Calculated properties

## Sm2O3 (space group C2/m)
r²SCAN results
density: 7.74 g/cm³
energy above competing phases: 14 meV/atom
experimental value: density 7.43 g/cm³ (monoclinic)

## Cu4WO5 (space group I-4, #82), temperature: 600, bands: hse06, carriers: holes, doping: 19
strained cells' stresses (r2SCAN+U) results
longitudinal modulus, as AMSET was given it: 37 GPa

## HfTi2GeO8 (space group C2)
r²SCAN results
magnetic moment: 0.00 μB per atom

## Sn27O52 (space group P2/m, #10), gap: G0W0, wavelength: 589, thickness: 500
r²SCAN results
calculated Kane energy of the transition across the least direct gap: 0.38 eV

## ZrWRe2N6 (space group Amm2), temperature: 300
HSE06 results
lattice thermal conductivity in its best direction at 300 K by the Boltzmann equation in HSE06: 81.72 W/(m K)
mean lattice thermal conductivity with one isotope of each element at 300 K by the Boltzmann equation in HSE06: 68.27 W/(m K)
share of the heat-carrying phonons' scattering that is by four-phonon collisions at 300 K by the Boltzmann equation in HSE06: 1.4 %
free path beyond which half of the heat is carried at 300 K by the Boltzmann equation in HSE06: 138.1 nm
lattice thermal conductivity along a at 300 K by the Boltzmann equation in HSE06: 25.14 W/(m K)
lattice thermal conductivity along b at 300 K by the Boltzmann equation in HSE06: 81.72 W/(m K)

## Co2NiGe6 (space group P-3m1, #164), spin-orbit: if heavy
r2SCAN with the coupling to phonons results
Sommerfeld coefficient γ in r2SCAN, with any correction for spin-orbit coupling: 7.96 mJ/(mol K²)

## ZrSiO (space group P4/nmm)
r²SCAN results
shear modulus: 122 GPa
Young's modulus: 300 GPa

## beryllium diboride (space group Cmcm, #63)
isotropic Eliashberg theory in r2SCAN results
superconducting temperature by isotropic Eliashberg theory: 0.0 K